Calculations on an O atom (bonded to 1 In, 1 Ga and 2 Zn; 3.98 Å from the defect) at interstitial H (charge -1; as H on metal; nearest metals Ga at 1.7 Å, Zn at 1.8 Å, Ga at 3.1 Å, In at 3.4 Å and In at 3.5 Å) in amorphous InGaZnO4 with a low mass density of 4.75 g cm⁻³ with r2SCAN meta-GGA (remark: such values missed their lab check; a learned potential made the glass; usually not the lowest form at this charge) yield an oxygen-17 quadrupolar coupling C_Q of -4.38 MHz and an electric field gradient asymmetry parameter of 0.66.